According to MS-B86bl, LaCu2Zn4 [I4/mmm] has an electronic density of states near the Fermi level (within about 0.2 eV) of 0.286 states/eV per atom.

At the hybrid DFT (HSE06) level, the (010) facet of Sc3NiCu2 [Cmmm] (13.4 Å thin film) shows an electron work function of 3.4 eV.